Computed values

vdW-DF2 run on cubic Cd2Si in Fm-3m, no. 225 finished: density of states within about 0.2 eV of the Fermi level = 0.318 states/eV per atom, mean Fermi velocity = 8.370 10⁵ m/s, shear modulus (Hill average) = 7.77 GPa, Young's modulus (Hill average) = 21.57 GPa, elastic constant C11 = 42.53 GPa, elastic constant C12 = 27.09 GPa
r²SCAN run on trigonal SnGe2 in P-3m1, no. 164, +1% (0001) biaxial strain, out-of-plane dimension fixed finished: density of states within about 0.2 eV of the Fermi level = 0.043 states/eV per atom, energy relative to the unstrained cell = 2.406 meV/atom, mean in-plane stress, positive in tension = 1.398 GPa